Computed values

Calculations on V_N near the Al₀.₂₅Ga₀.₇₅N/GaN(0001) interface, with the Al₀.₂₅Ga₀.₇₅N pseudomorphic (1.6 Å into the Al0.25Ga0.75N from interface 2, the N face, (000-1), of GaN against Al0.25Ga0.75N, at a site bonded to 1 Al + 3 Ga) with DFT-HSE06 (remark: one site in one model; this method missed its lab check) yield an isotropic 69Ga hyperfine parameter at the most spin-polarized atom in charge state 0 of 1297.3 MHz.
With DFT-HSE06, we obtain for an interface-adjacent As vacancy in the Al₂O₃/In₀.₅Ga₀.₅As(001) heterostructure with a cation-terminated In₀.₅Ga₀.₅As surface (cation-terminated In₀.₅Ga₀.₅As(001)/Al₂O₃, lower face, interface 2, 1.9 Å inside the In₀.₅Ga₀.₅As, 2 Ga + 2 In site coordination) (remark: one site in one model; this method missed its lab check) an isotropic 69Ga hyperfine parameter at the most spin-polarized atom in charge state -2 of 521.9 MHz.